Simulation summary

compound	symmetry	case	method	remark	Sn 3d core-electron binding energy shift (ΔCEBE) relative to the pristine lattice [eV]
rutile SnO2	P42/mnm	F on O's site next to Zn on Sn's site, charge -1, atom: Sn with 5 O at 1.99 to 2.09 Å and 1 F at 2.13 Å, 2.1 Å from the defect	HSE06 ΔSCF on r2SCAN geometries	such values missed their lab check, which had only other elements	-0.12